{"formula": "the aqueous equilibrium [Co(H2O)6]²⁺ + C2H3O3⁻ ⇌ [Co(C2H3O3)(H2O)4]⁺ + 2 H2O", "case": "ligand, in any protonation state: glycolate", "xc": "LC-ωPBE-D3(BJ)/SMD//B3LYP-D4 with no outer waters", "remark": "the same calculation in ωB97M-V/SMD missed its lab check; the method's mean absolute error on like measurements is 8.8 log units", "log10 of the association constant at 25 °C": 6.6}